Calculated properties

formula, symmetry, method, result
Al4InNi5, "P4/mmm, No. 123", DFT-r2SCAN, "ħω_p 6.51 eV; RMS Fermi velocity 6.88 ×10⁵ m/s; product of electrical resistivity ρ and carrier mean free path λ 8.31 ×10⁻¹⁶ Ω m²; ωp,min 5.75 eV; largest intraband plasma frequency 6.86 eV; resistivity–mean free path product along the best axis 7.68 ×10⁻¹⁶ Ω m²"
Fe2PrSi2, "I4/mmm, No. 139", DFT-r2SCAN, "ħω_p 3.87 eV; RMS Fermi velocity 5.81 ×10⁵ m/s; product of electrical resistivity ρ and carrier mean free path λ 21.5 ×10⁻¹⁶ Ω m²; ωp,min 3.52 eV; largest intraband plasma frequency 4.48 eV; resistivity–mean free path product along the best axis 18.2 ×10⁻¹⁶ Ω m²"
MnZr6P2, "P-62m, No. 189", DFT-r2SCAN, "ħω_p 1.96 eV; RMS Fermi velocity 2.26 ×10⁵ m/s; product of electrical resistivity ρ and carrier mean free path λ 30.8 ×10⁻¹⁶ Ω m²; ωp,min 1.60 eV; largest intraband plasma frequency 2.53 eV; resistivity–mean free path product along the best axis 18.7 ×10⁻¹⁶ Ω m²"
TbSb2, Cmce, r2SCAN+rVV10, "ħω_p 3.90 eV; RMS Fermi velocity 8.07 ×10⁵ m/s; product of electrical resistivity ρ and carrier mean free path λ 30.1 ×10⁻¹⁶ Ω m²; ωp,min 1.32 eV; largest intraband plasma frequency 5.50 eV; resistivity–mean free path product along the best axis 17.0 ×10⁻¹⁶ Ω m²"
AlIrY, "Pbcm, No. 57", DFT-r2SCAN, "ħω_p 3.51 eV; RMS Fermi velocity 4.02 ×10⁵ m/s; product of electrical resistivity ρ and carrier mean free path λ 17.7 ×10⁻¹⁶ Ω m²; ωp,min 2.08 eV; largest intraband plasma frequency 4.47 eV; resistivity–mean free path product along the best axis 11.8 ×10⁻¹⁶ Ω m²"
Al6Cu4Ca, "P-6m2, No. 187", DFT-r2SCAN, "ħω_p 4.72 eV; RMS Fermi velocity 7.07 ×10⁵ m/s; product of electrical resistivity ρ and carrier mean free path λ 18.3 ×10⁻¹⁶ Ω m²; ωp,min 4.06 eV; largest intraband plasma frequency 5.81 eV; resistivity–mean free path product along the best axis 12.4 ×10⁻¹⁶ Ω m²"
Nb3Sc2Si4, "Pnma, No. 62", DFT-r2SCAN, "ħω_p 1.95 eV; RMS Fermi velocity 2.74 ×10⁵ m/s; product of electrical resistivity ρ and carrier mean free path λ 38.0 ×10⁻¹⁶ Ω m²; ωp,min 1.55 eV; largest intraband plasma frequency 2.28 eV; resistivity–mean free path product along the best axis 28.0 ×10⁻¹⁶ Ω m²"
Pt2MnMg, "I4/mmm, No. 139", DFT-r2SCAN, "ħω_p 4.37 eV; RMS Fermi velocity 7.68 ×10⁵ m/s; product of electrical resistivity ρ and carrier mean free path λ 20.6 ×10⁻¹⁶ Ω m²; ωp,min 3.98 eV; largest intraband plasma frequency 5.06 eV; resistivity–mean free path product along the best axis 15.3 ×10⁻¹⁶ Ω m²"
GaCoFe2C, "C2/m, No. 12", DFT-r2SCAN, "ħω_p 2.38 eV; RMS Fermi velocity 2.17 ×10⁵ m/s; product of electrical resistivity ρ and carrier mean free path λ 20.1 ×10⁻¹⁶ Ω m²; ωp,min 1.97 eV; largest intraband plasma frequency 2.63 eV; resistivity–mean free path product along the best axis 17.2 ×10⁻¹⁶ Ω m²"
ZnMgBa, "P-62m, No. 189", DFT-r2SCAN, "ħω_p 3.11 eV; RMS Fermi velocity 3.94 ×10⁵ m/s; product of electrical resistivity ρ and carrier mean free path λ 22.0 ×10⁻¹⁶ Ω m²; ωp,min 2.79 eV; largest intraband plasma frequency 3.67 eV; resistivity–mean free path product along the best axis 15.2 ×10⁻¹⁶ Ω m²"
Ag3Mn2Cl8, C2/m, r2SCAN+U+rVV10, "ħω_p 0.96 eV; RMS Fermi velocity 1.37 ×10⁵ m/s; product of electrical resistivity ρ and carrier mean free path λ 85.7 ×10⁻¹⁶ Ω m²; ωp,min 0.22 eV; largest intraband plasma frequency 1.31 eV; resistivity–mean free path product along the best axis 55.6 ×10⁻¹⁶ Ω m²"
Au6Cu5Pd, "Immm, No. 71", DFT-r2SCAN, "ħω_p 7.29 eV; RMS Fermi velocity 10.3 ×10⁵ m/s; product of electrical resistivity ρ and carrier mean free path λ 9.95 ×10⁻¹⁶ Ω m²; ωp,min 7.08 eV; largest intraband plasma frequency 7.55 eV; resistivity–mean free path product along the best axis 9.23 ×10⁻¹⁶ Ω m²"
VNi12Ge3, P4/mmm, DFT-r2SCAN, "ħω_p 1.99 eV; RMS Fermi velocity 2.50 ×10⁵ m/s; product of electrical resistivity ρ and carrier mean free path λ 32.4 ×10⁻¹⁶ Ω m²; ωp,min 1.28 eV; largest intraband plasma frequency 2.26 eV; resistivity–mean free path product along the best axis 24.8 ×10⁻¹⁶ Ω m²"
Pd2CrTe6, C2/m, r2SCAN+rVV10, "ħω_p 2.59 eV; RMS Fermi velocity 4.62 ×10⁵ m/s; product of electrical resistivity ρ and carrier mean free path λ 36.5 ×10⁻¹⁶ Ω m²; ωp,min 2.13 eV; largest intraband plasma frequency 3.09 eV; resistivity–mean free path product along the best axis 26.9 ×10⁻¹⁶ Ω m²"
VTiCu6Se8, "P-4m2, No. 115", DFT-r2SCAN, ħω_p 1.64 eV; RMS Fermi velocity 2.04 ×10⁵ m/s; product of electrical resistivity ρ and carrier mean free path λ 41.1 ×10⁻¹⁶ Ω m²
Fe4Ti3Ge2Si2, "Immm, No. 71", DFT-r2SCAN, "ħω_p 2.14 eV; RMS Fermi velocity 2.72 ×10⁵ m/s; product of electrical resistivity ρ and carrier mean free path λ 31.4 ×10⁻¹⁶ Ω m²; ωp,min 1.27 eV; largest intraband plasma frequency 2.58 eV; resistivity–mean free path product along the best axis 24.1 ×10⁻¹⁶ Ω m²"
CoTaB4, "P6/mmm, No. 191", DFT-r2SCAN, "ħω_p 3.07 eV; RMS Fermi velocity 4.21 ×10⁵ m/s; product of electrical resistivity ρ and carrier mean free path λ 25.2 ×10⁻¹⁶ Ω m²; ωp,min 2.74 eV; largest intraband plasma frequency 3.64 eV; resistivity–mean free path product along the best axis 17.9 ×10⁻¹⁶ Ω m²"
Sc8C4N, "R-3m, No. 166", DFT-r2SCAN, "ħω_p 1.13 eV; RMS Fermi velocity 2.00 ×10⁵ m/s; product of electrical resistivity ρ and carrier mean free path λ 79.8 ×10⁻¹⁶ Ω m²; ωp,min 1.01 eV; largest intraband plasma frequency 1.19 eV; resistivity–mean free path product along the best axis 74.2 ×10⁻¹⁶ Ω m²"
IrMgCa4, "C2/c, No. 15", DFT-r2SCAN, "ħω_p 2.98 eV; RMS Fermi velocity 4.17 ×10⁵ m/s; product of electrical resistivity ρ and carrier mean free path λ 24.8 ×10⁻¹⁶ Ω m²; ωp,min 2.84 eV; largest intraband plasma frequency 3.19 eV; resistivity–mean free path product along the best axis 21.4 ×10⁻¹⁶ Ω m²"
ZnCo2Zr, "P4/mmm, No. 123", DFT-r2SCAN, "ħω_p 1.43 eV; RMS Fermi velocity 3.87 ×10⁵ m/s; product of electrical resistivity ρ and carrier mean free path λ 96.8 ×10⁻¹⁶ Ω m²; ωp,min 1.38 eV; largest intraband plasma frequency 1.46 eV; resistivity–mean free path product along the best axis 96.5 ×10⁻¹⁶ Ω m²"
NiMnLiGe, "F-43m, No. 216", DFT-r2SCAN, ħω_p 5.33 eV; RMS Fermi velocity 8.88 ×10⁵ m/s; product of electrical resistivity ρ and carrier mean free path λ 15.4 ×10⁻¹⁶ Ω m²; degree of spin polarization of the current 100 %
Nb5Ga4, P63/mcm, DFT-r2SCAN, "ħω_p 2.64 eV; RMS Fermi velocity 3.46 ×10⁵ m/s; product of electrical resistivity ρ and carrier mean free path λ 26.3 ×10⁻¹⁶ Ω m²; ωp,min 2.43 eV; largest intraband plasma frequency 3.00 eV; resistivity–mean free path product along the best axis 22.9 ×10⁻¹⁶ Ω m²"
InIrMg, "Fddd, No. 70", DFT-r2SCAN, "ħω_p 3.51 eV; RMS Fermi velocity 5.16 ×10⁵ m/s; product of electrical resistivity ρ and carrier mean free path λ 22.7 ×10⁻¹⁶ Ω m²; ωp,min 2.26 eV; largest intraband plasma frequency 4.21 eV; resistivity–mean free path product along the best axis 15.4 ×10⁻¹⁶ Ω m²"
Zn2Ni2La3Si4, "Immm, No. 71", DFT-r2SCAN, "ħω_p 3.20 eV; RMS Fermi velocity 3.71 ×10⁵ m/s; product of electrical resistivity ρ and carrier mean free path λ 20.1 ×10⁻¹⁶ Ω m²; ωp,min 2.61 eV; largest intraband plasma frequency 3.74 eV; resistivity–mean free path product along the best axis 14.8 ×10⁻¹⁶ Ω m²"
SnAlPt, "F-43m, No. 216", DFT-r2SCAN, ħω_p 7.29 eV; RMS Fermi velocity 11.1 ×10⁵ m/s; product of electrical resistivity ρ and carrier mean free path λ 10.7 ×10⁻¹⁶ Ω m²
Zr3HfSe6, "C2/m, No. 12", DFT-r2SCAN, "ħω_p 3.69 eV; RMS Fermi velocity 4.97 ×10⁵ m/s; product of electrical resistivity ρ and carrier mean free path λ 19.4 ×10⁻¹⁶ Ω m²; ωp,min 2.68 eV; largest intraband plasma frequency 4.14 eV; resistivity–mean free path product along the best axis 16.4 ×10⁻¹⁶ Ω m²"
IrSnFeO6, "P-31c, No. 163", r2SCAN+U, "ħω_p 1.13 eV; RMS Fermi velocity 1.58 ×10⁵ m/s; product of electrical resistivity ρ and carrier mean free path λ 65.9 ×10⁻¹⁶ Ω m²; ωp,min 0.44 eV; largest intraband plasma frequency 1.35 eV; resistivity–mean free path product along the best axis 47.2 ×10⁻¹⁶ Ω m²"
Sr2PtAg, P4/mmm, DFT-r2SCAN, "ħω_p 4.98 eV; RMS Fermi velocity 7.01 ×10⁵ m/s; product of electrical resistivity ρ and carrier mean free path λ 15.4 ×10⁻¹⁶ Ω m²; ωp,min 4.95 eV; largest intraband plasma frequency 4.99 eV; resistivity–mean free path product along the best axis 15.2 ×10⁻¹⁶ Ω m²"
Al2AgMgSr, "Imm2, No. 44", DFT-r2SCAN, "ħω_p 5.09 eV; RMS Fermi velocity 7.24 ×10⁵ m/s; product of electrical resistivity ρ and carrier mean free path λ 14.5 ×10⁻¹⁶ Ω m²; ωp,min 4.61 eV; largest intraband plasma frequency 5.62 eV; resistivity–mean free path product along the best axis 13.6 ×10⁻¹⁶ Ω m²"
Zn5Ni6Zr, "P2/m, No. 10", DFT-r2SCAN, "ħω_p 3.59 eV; RMS Fermi velocity 3.80 ×10⁵ m/s; product of electrical resistivity ρ and carrier mean free path λ 16.4 ×10⁻¹⁶ Ω m²; ωp,min 2.50 eV; largest intraband plasma frequency 4.71 eV; resistivity–mean free path product along the best axis 10.4 ×10⁻¹⁶ Ω m²"
Y3Ni3Cu, Cmcm, DFT-r2SCAN, "ħω_p 2.87 eV; RMS Fermi velocity 2.99 ×10⁵ m/s; product of electrical resistivity ρ and carrier mean free path λ 19.6 ×10⁻¹⁶ Ω m²; ωp,min 1.77 eV; largest intraband plasma frequency 4.07 eV; resistivity–mean free path product along the best axis 10.5 ×10⁻¹⁶ Ω m²"
Sc2Ni6P5, I4/mmm, DFT-r2SCAN, "ħω_p 4.00 eV; RMS Fermi velocity 4.20 ×10⁵ m/s; product of electrical resistivity ρ and carrier mean free path λ 13.4 ×10⁻¹⁶ Ω m²; ωp,min 3.47 eV; largest intraband plasma frequency 4.23 eV; resistivity–mean free path product along the best axis 11.7 ×10⁻¹⁶ Ω m²"